crystal; symmetry; functional; result
Na3Pt10Si5; R32; r²SCAN; "5d-projected electron count per Pt site in the occupied bands 9.1; centroid of the occupied Pt 5d PDOS (E_F = 0) -3.50 eV; 3p-projected electron count per Si site in the occupied bands 2.9; centroid of the occupied Si 3p PDOS (E_F = 0) -4.63 eV"
Y4AlTe3; Cmmm; r2SCAN+rVV10; "4d-projected local density of states at the Fermi level per eV per yttrium atom 0.64; 3p-projected local density of states at the Fermi level per eV per aluminum atom 0.43; 5s-projected local density of states at the Fermi level per eV per tellurium atom 0.004; 5p-projected local density of states at the Fermi level per eV per tellurium atom 0.078"
Ag4AuGa4; I4/mmm; r²SCAN; DOS(E_F) (with SOC) 0.31 per eV per atom
Bi3SbO7; P-1; r²SCAN; "5p-projected electron count per Sb site in the occupied bands 1.1; barycentre of the filled part of the Sb 5p band referenced to the valence band edge E_v -4.96 eV; 2p-projected electron count per O site in the occupied bands 5.0; barycentre of the filled part of the O 2p band referenced to the valence band edge E_v -2.71 eV"
9R-BaMnO3; -; r2SCAN+U; m_e* 8.40 m_e
EuCuScTe3; Cmcm; r2SCAN+rVV10; "mean Bader basin volume V_Bader of Eu 21.4 Å3; mean Bader basin volume V_Bader of Cu 15.2 Å3; mean Bader basin volume V_Bader of Sc 11.8 Å3; mean Bader basin volume V_Bader of Te 37.4 Å3"
YZnInSe3; Cmcm; r2SCAN+rVV10; "C11 80.8 GPa; C12 23.3 GPa; C13 13.8 GPa; C22 38.5 GPa; C23 12.7 GPa; C33 85.2 GPa"
Hf3Ti3CoTe2; P-62m; r²SCAN; "5d-projected electron count per Hf site in the occupied bands 3.2; centroid of the occupied Hf 5d PDOS (E_F = 0) -2.15 eV; 3d-projected electron count per Ti site in the occupied bands 3.0; centroid of the occupied Ti 3d PDOS (E_F = 0) -1.56 eV; 3d-projected electron count per Co site in the occupied bands 7.9; centroid of the occupied Co 3d PDOS (E_F = 0) -2.20 eV"
Lu4Rh7Ge6; Im-3m; r²SCAN; enthalpy of formation -1.00 eV/atom
HfNbRu2; P4/mmm; r²SCAN; "position of the reflectivity dip 700 nm; reflectivity at the dip wavelength 48 %"
V4W3Mo4; I4/mmm; r²SCAN; "abs. cross section per particle volume (small sphere in water, 400–700 nm) 10 μm²/μm³; abs. cross section per particle volume (small sphere in water, 700–1350 nm) 3.9 μm²/μm³"
CaNi2O4; Pnma; r2SCAN+U; "saturation magnetization 0.34 T; Fermi-level spin polarization 100 %"